Simulation summary

At the r2SCAN level, CuLa3S7Sn in P63, No. 173 shows an in-plane electron effective mass m*ab of 2.3 m_0 and an electron effective mass along c of 0.61 m_0. According to r2SCAN+rVV10, C13H11N in Pc, No. 7 has an electron effective mass perpendicular to the bc plane of 2.0 m_0, an electron effective mass along c of 5.3 m_0 and an electron effective mass along the b axis of 40 m_0. At the r2SCAN+rVV10 level, BeCl6Na2Sn in R3, No. 146 shows an in-plane electron effective mass m*ab of 2.1 m_0 and an electron effective mass along c of 1.4 m_0. At the r2SCAN+rVV10 level, F6Hg3Se2Si in P-3m1, No. 164 shows an in-plane electron effective mass m*ab of 0.59 m_0 and an electron effective mass along c of 1.2 m_0. According to r2SCAN, LiNbO5Si in C2/c, No. 15 has an electron effective mass at 3° from the c axis of 0.65 m_0, a conduction-band effective mass 3° off the bc-plane normal of 1.7 m_0 and an electron effective mass along the b axis of 19 m_0. According to r2SCAN+rVV10, C11H12ClN3O in P-1 has a conduction-band effective mass 8° off the bc-plane normal of 1.7 m_0 and an electron effective mass at 4° from the c axis of 3.3 m_0. According to r2SCAN, Na2SeF6 in P-31m has an in-plane electron effective mass m*ab of 1.7 m_0 and an electron effective mass along c of 2.1 m_0. At the r2SCAN+U level, Fr2LiMn3F12 in R-3 shows an in-plane electron effective mass m*ab of 9.0 m_0 and an electron effective mass along c of 3.4 m_0. At the r2SCAN level, Ag2NiSe6Ti2 in P-31m, No. 162 shows an in-plane electron effective mass m*ab of 1.2 m_0 and an electron effective mass along c of 4.8 m_0. According to r2SCAN+rVV10, CsPbTaO4 in P21/m has an electron effective mass in a direction tilted 7 degrees from the a axis of 0.44 m_0, an electron effective mass along the b axis of 0.52 m_0 and an electron effective mass me* at 7° from the (001) normal of 2.4 m_0. According to r2SCAN+rVV10, Cs2Ti2S9 in R3 has an in-plane electron effective mass m*ab of 16 m_0 and an electron effective mass along c of 1.1 m_0. According to r2SCAN, Ag3SbF12 in P-1 has an electron effective mass along c of 0.25 m_0, a conduction-band effective mass 6° off the ac-plane normal of 6.6 m_0 and a conduction-band effective mass 8° off the bc-plane normal of 20 m_0. According to r2SCAN, Ag2GeIn2S6 in Cc, No. 9 has an electron effective mass at 2° from [10−1] of 0.24 m_0, an electron effective mass at 2° from [101] of 0.26 m_0 and an electron effective mass along the b axis of 0.28 m_0. At the r2SCAN+rVV10 level, LiGeCl3 in R3m shows an in-plane electron effective mass m*ab of 0.92 m_0 and an electron effective mass along c of 1.4 m_0. According to r2SCAN+rVV10, C20H6F8N6O6 in P-1, No. 2 has an electron effective mass at 10° from [011] of 4.8 m_0, an electron effective mass at 5° from [01−1] of 8.2 m_0 and a conduction-band effective mass 10° off the bc-plane normal of 11 m_0. At the r2SCAN+rVV10 level, Cs3Sb2Y in Ibam, No. 72 shows a me* along a of 0.44 m_0, an electron effective mass along the b axis of 0.61 m_0 and an electron effective mass along c of 0.69 m_0. At the r2SCAN+rVV10 level, CaMgTe2 in R-3m, No. 166 shows an in-plane electron effective mass m*ab of 0.54 m_0 and an electron effective mass along c of 0.25 m_0. At the r2SCAN level, IO6PbRh in P312, No. 149 shows an in-plane electron effective mass m*ab of 0.67 m_0 and an electron effective mass along c of 0.74 m_0. According to r2SCAN+rVV10, I4LiY in C2/m, No. 12 has an electron effective mass along the b axis of 0.34 m_0. According to r2SCAN+rVV10, RbCaSbBr6 in P312 has an in-plane electron effective mass m*ab of 1.3 m_0 and an electron effective mass along c of 0.85 m_0. At the r2SCAN+U level, MgMnO4V in C2221, No. 20 shows an electron effective mass along the b axis of 7.5 m_0 and a me* along a of 7.5 m_0. At the r2SCAN level, CsCuF6Mg in Imma, No. 74 shows an electron effective mass along the b axis of 2.0 m_0. At the r2SCAN+rVV10 level, Cs2GeH4 in P21/m, No. 11 shows an electron effective mass along the b axis of 0.77 m_0, a me* along a of 0.85 m_0 and an effective electron mass along c* of 1.2 m_0. According to r2SCAN+rVV10, C26H37ClO6SSi in P1 has a me* along a of 12 m_0.